Computed values

We ran DFT (r2SCAN) on an O atom (bonded to 1 In, 1 Ga and 2 Zn; 2.81 Å from the defect) at an O vacancy (charge +2; the missing O was bonded to 3 In and 1 Zn; nearest metals In at 2.2 Å, Zn at 2.3 Å, In at 2.4 Å, In at 2.6 Å and Ga at 3.1 Å) in am-InGaZnO4 (remark: not checked against measurements; a learned potential made the glass; without the cell's charged background, about 0.2 eV higher per unit of positive charge; with the core hole its sign may differ) and found that its initial-state ΔBE(O 1s) vs. the O mean in the defect-free film is 0.39 eV and its O 1s binding energy shift without final-state effects, relative to the same atom in the absence of the defect is 0.36 eV.
When an O atom (bonded to 2 In and 2 Zn; 3.23 Å from the defect) at an O vacancy (charge 0; the missing O was bonded to 3 In and 1 Zn; nearest metals In at 1.7 Å, In at 2.1 Å, Zn at 2.3 Å, In at 2.4 Å and Zn at 3.3 Å) in non-crystalline In–Ga–Zn oxide with [In]:[Ga]:[Zn] = 4:1:1 is calculated with DFT (r2SCAN) (remark: not checked against measurements; a learned potential made the glass; it may ionize in a larger cell; with the core hole its sign may differ), the initial-state ΔBE(O 1s) vs. the O mean in the defect-free film is -0.30 eV and the O 1s binding energy shift without final-state effects, relative to the same atom in the absence of the defect is -0.12 eV.
When an O atom (bonded to 2 In and 1 Ga; 3.73 Å from the defect) at an O vacancy holding one H (charge +1; as H on metal; the missing O was bonded to 1 In and 2 Ga; nearest metals Ga at 2.1 Å, In at 2.3 Å, Ga at 2.7 Å, Ga at 3.3 Å and In at 3.5 Å) in In-Ga-O in the amorphous phase (In:Ga at. ratio 3:1) is calculated with DFT (r2SCAN) (remark: not checked against measurements; a learned potential made the glass; without the cell's charged background, about 0.2 eV higher per unit of positive charge; with the core hole its sign may differ), the initial-state ΔBE(O 1s) vs. the O mean in the defect-free film is -0.13 eV and the O 1s binding energy shift without final-state effects, relative to the same atom in the absence of the defect is 0.03 eV.
We ran DFT (r2SCAN) on an O atom (of a hydroxyl; neighbours In at 2.12 Å (which has 5 O), In at 2.16 Å (5 O), Zn at 2.46 Å (5 O); H at 1.040 Å; 1.04 Å from the defect) at interstitial H (charge +1; as a hydroxyl; nearest metals Zn at 2.4 Å, In at 2.5 Å, Zn at 2.6 Å, In at 2.7 Å and Zn at 2.7 Å) in In-Zn-O in the amorphous phase (In:Zn at. ratio 1:1) (remark: not checked against measurements; a learned potential made the glass; includes a lasting rearrangement of the glass; without the cell's charged background, about 0.2 eV higher per unit of positive charge; with the core hole its sign may differ) and found that its initial-state ΔBE(O 1s) vs. the O mean in the defect-free film is 0.25 eV and its O 1s binding energy shift without final-state effects, relative to the same atom in the absence of the defect is 0.78 eV.
When an O atom (bonded to 3 In and 1 Zn; 2.82 Å from the defect) at an O vacancy holding two H (charge +2; as one H on metal and a hydroxyl; the missing O was bonded to 2 In and 2 Zn; nearest metals In at 2.0 Å, Zn at 2.2 Å, In at 2.4 Å, Zn at 2.7 Å and Zn at 3.1 Å) in amorphous In-Ga-Zn oxide (In:Ga:Zn = 3:1:1) is calculated with DFT (r2SCAN) (remark: not checked against measurements; a learned potential made the glass; without the cell's charged background, about 0.2 eV higher per unit of positive charge; with the core hole its sign may differ), the initial-state ΔBE(O 1s) vs. the O mean in the defect-free film is 0.48 eV and the O 1s binding energy shift without final-state effects, relative to the same atom in the absence of the defect is 0.36 eV.
When an O atom (of a hydroxyl; neighbours In at 2.11 Å (which has 5 O), In at 2.12 Å (6 O); H at 0.989 Å; 0.99 Å from the defect) at interstitial H (charge -1; as a hydroxyl; nearest metals Ga at 2.6 Å, In at 2.6 Å, In at 2.6 Å, In at 2.7 Å and In at 3.2 Å) in In-Ga-O in the amorphous phase (In:Ga at. ratio 1:1) is calculated with DFT (r2SCAN) (remark: not checked against measurements; a learned potential made the glass; it may ionize in a larger cell; metals trap two of the electrons, and in HSE06 such forms are almost never as stable as charge +1; without the cell's charged background, about 0.2 eV higher per unit of positive charge; with the core hole its sign may differ), the initial-state ΔBE(O 1s) vs. the O mean in the defect-free film is -0.08 eV and the O 1s binding energy shift without final-state effects, relative to the same atom in the absence of the defect is 0.21 eV.
When an O atom (bonded to 3 Ga; 2.90 Å from the defect) at an O vacancy holding one H (charge -1; as H on metal; the missing O was bonded to 3 Ga; nearest metals Ga at 1.6 Å, Ga at 1.9 Å, Ga at 2.4 Å, Ga at 3.2 Å and Ga at 3.5 Å) in am-Ga2O3 is calculated with DFT (r2SCAN) (remark: not checked against measurements; a learned potential made the glass; metals trap two of the electrons, and in HSE06 such forms are almost never as stable as charge +1; without the cell's charged background, about 0.2 eV higher per unit of positive charge; with the core hole its sign may differ), the initial-state ΔBE(O 1s) vs. the O mean in the defect-free film is 0.15 eV and the O 1s binding energy shift without final-state effects, relative to the same atom in the absence of the defect is 0.17 eV.
We ran DFT (r2SCAN) on an O atom (bonded to 1 Ga and 2 Zn; 3.28 Å from the defect) at an O vacancy (charge +2; the missing O was bonded to 1 In and 2 Zn; nearest metals Zn at 2.2 Å, In at 2.6 Å, Zn at 2.9 Å, Zn at 3.2 Å and In at 3.2 Å) in non-crystalline In–Ga–Zn oxide with [In]:[Ga]:[Zn] = 3:1:2 (remark: not checked against measurements; a learned potential made the glass; without the cell's charged background, about 0.2 eV higher per unit of positive charge; with the core hole its sign may differ) and found that its initial-state ΔBE(O 1s) vs. the O mean in the defect-free film is 0.04 eV and its O 1s binding energy shift without final-state effects, relative to the same atom in the absence of the defect is 0.20 eV.
We ran DFT (r2SCAN) on an O atom (bonded to 3 In and 1 Zn; 3.82 Å from the defect) at interstitial H (charge -1; as a hydroxyl; nearest metals Zn at 2.4 Å, Zn at 2.5 Å, In at 2.7 Å, In at 2.7 Å and In at 3.5 Å) in In-Zn-O in the amorphous phase (In:Zn at. ratio 5:1) (remark: not checked against measurements; a learned potential made the glass; it may ionize in a larger cell; metals trap two of the electrons, and in HSE06 such forms are almost never as stable as charge +1; includes a lasting rearrangement of the glass; without the cell's charged background, about 0.2 eV higher per unit of positive charge; with the core hole its sign may differ) and found that its initial-state ΔBE(O 1s) vs. the O mean in the defect-free film is -0.42 eV and its O 1s binding energy shift without final-state effects, relative to the same atom in the absence of the defect is 0.06 eV.
We ran DFT (r2SCAN) on an O atom (bonded to 2 In and 1 Ga; 2.53 Å from the defect) at interstitial H (charge -1; as H on metal; nearest metals In at 1.8 Å, In at 2.2 Å, Zn at 2.4 Å, In at 2.5 Å and In at 3.1 Å) in non-crystalline In–Ga–Zn oxide with [In]:[Ga]:[Zn] = 4:2:3 (remark: not checked against measurements; a learned potential made the glass; usually not the lowest form at this charge; without the cell's charged background, about 0.2 eV higher per unit of positive charge; with the core hole its sign may differ) and found that its initial-state ΔBE(O 1s) vs. the O mean in the defect-free film is -0.19 eV and its O 1s binding energy shift without final-state effects, relative to the same atom in the absence of the defect is -0.51 eV.
When an O atom (bonded to 3 In; 2.86 Å from the defect) at an O vacancy holding one H (charge -1; as H on metal; the missing O was bonded to 3 In and 1 Ga; nearest metals Ga at 1.6 Å, In at 1.7 Å, In at 2.3 Å, In at 2.5 Å and Ga at 3.7 Å) in non-crystalline In–Ga–Zn oxide with [In]:[Ga]:[Zn] = 3:2:1 is calculated with DFT (r2SCAN) (remark: not checked against measurements; a learned potential made the glass; it may ionize in a larger cell; metals trap two of the electrons, and in HSE06 such forms are almost never as stable as charge +1; without the cell's charged background, about 0.2 eV higher per unit of positive charge; with the core hole its sign may differ), the initial-state ΔBE(O 1s) vs. the O mean in the defect-free film is -0.23 eV and the O 1s binding energy shift without final-state effects, relative to the same atom in the absence of the defect is 0.08 eV.
We ran DFT (r2SCAN) on an O atom (bonded to 1 In and 3 Zn; 3.31 Å from the defect) at an O vacancy holding one H (charge -1; as H on metal; the missing O was bonded to 2 In, 1 Ga and 1 Zn; nearest metals Ga at 1.8 Å, In at 1.9 Å, Zn at 2.6 Å, In at 3.0 Å and Ga at 3.6 Å) in amorphous In-Ga-Zn oxide (In:Ga:Zn = 1:3:2) (remark: not checked against measurements; a learned potential made the glass; it may ionize in a larger cell; metals trap two of the electrons, and in HSE06 such forms are almost never as stable as charge +1; without the cell's charged background, about 0.2 eV higher per unit of positive charge; with the core hole its sign may differ) and found that its initial-state ΔBE(O 1s) vs. the O mean in the defect-free film is -0.13 eV and its O 1s binding energy shift without final-state effects, relative to the same atom in the absence of the defect is 0.36 eV.
When an O atom (bonded to 1 In, 1 Ga and 2 Zn; 3.87 Å from the defect) at an O vacancy (charge 0; the missing O was bonded to 1 In, 1 Ga and 1 Zn; nearest metals Ga at 1.6 Å, Zn at 1.8 Å, In at 2.0 Å, Zn at 3.4 Å and Ga at 3.5 Å) in non-crystalline In–Ga–Zn oxide with [In]:[Ga]:[Zn] = 1:2:1 is calculated with DFT (r2SCAN) (remark: not checked against measurements; a learned potential made the glass; with the core hole its sign may differ), the initial-state ΔBE(O 1s) vs. the O mean in the defect-free film is 0.19 eV and the O 1s binding energy shift without final-state effects, relative to the same atom in the absence of the defect is -0.02 eV.
We ran DFT (r2SCAN) on an O atom (neighbours Zn at 2.06 Å (which has 4 O), In at 2.13 Å (5 O), In at 2.13 Å (5 O), In at 2.19 Å (6 O)) in non-crystalline In–Ga–Zn oxide with [In]:[Ga]:[Zn] = 2:2:1 (undefected host, quenched structure no. 5) (remark: not checked against measurements; a learned potential made the glass) and found that its initial-state ΔBE(O 1s) vs. the O mean in the defect-free film is 0.46 eV.
We ran DFT (r2SCAN) on an O atom (bonded to 2 In and 1 Ga; 3.94 Å from the defect) at an O vacancy holding one H (charge -1; as H on metal; the missing O was bonded to 3 In; nearest metals In at 2.1 Å, In at 2.2 Å, In at 2.3 Å, In at 2.6 Å and In at 3.6 Å) in non-crystalline In–Ga–Zn oxide with [In]:[Ga]:[Zn] = 10:1:1 (remark: not checked against measurements; a learned potential made the glass; it may ionize in a larger cell; metals trap two of the electrons, and in HSE06 such forms are almost never as stable as charge +1; without the cell's charged background, about 0.2 eV higher per unit of positive charge; with the core hole its sign may differ) and found that its initial-state ΔBE(O 1s) vs. the O mean in the defect-free film is -0.31 eV and its O 1s binding energy shift without final-state effects, relative to the same atom in the absence of the defect is 0.18 eV.
When an O atom (bonded to 1 In and 2 Ga; 3.33 Å from the defect) at interstitial H (charge -1; as H on metal; nearest metals Zn at 1.6 Å, Ga at 2.6 Å, Ga at 2.7 Å, Ga at 3.1 Å and Ga at 3.1 Å) in non-crystalline In–Ga–Zn oxide with [In]:[Ga]:[Zn] = 2:3:1 is calculated with DFT (r2SCAN) (remark: not checked against measurements; a learned potential made the glass; usually not the lowest form at this charge; without the cell's charged background, about 0.2 eV higher per unit of positive charge; with the core hole its sign may differ), the initial-state ΔBE(O 1s) vs. the O mean in the defect-free film is 0.13 eV and the O 1s binding energy shift without final-state effects, relative to the same atom in the absence of the defect is 0.03 eV.